{"formula": "Ir4Rh2Co2Al7Ga", "sg": "Cm", "case": "intermediate defect pair", "xc": "PBEsol", "remark": "doubtful", "mean density of states in a window of roughly ±0.4 eV centred on E_F [states/eV per atom]": 0.388}